Calculated properties

When CrGe4V3Zr4 in No. 12 is calculated with DFT (r2SCAN), the density is 7.135 g/cm³, the mean distance to the nearest neighbour is 2.640 Å, the lattice constant a is 5.274 Å, the lattice constant b is 14.39 Å, the lattice constant c is 5.274 Å and the β of the conventional cell is 90.38 °.

When Ni2TaAl3 in Cmmm is calculated with hybrid DFT (HSE06), the elastic Debye temperature is 434.6 K.